Computed values

We ran r2SCAN+rVV10 on the P21/c monoclinic phase of HfO₂ with Sr dopants at 6.25% of cation sites and charge-neutralizing O vacancies at 3.12% of sites (on a (001) polar-phase template at 0% epitaxial strain, in its own energetically favored orientation, one Hf₃₀Sr₂O₆₂ quasirandom configuration) (remark: not checked against measurements) and found that its mean static k value at fixed strain is 18.0, its static relative permittivity perpendicular to the film plane, strain held fixed, long axis along the normal and twofold axis lying in the plane is 15.5, its mean high-frequency relative permittivity is 4.50, its lowest eigenvalue of the clamped static dielectric tensor is 15.0, its intermediate principal value of the clamped static dielectric tensor is 18.4 and its largest principal static dielectric constant at fixed strain is 20.6.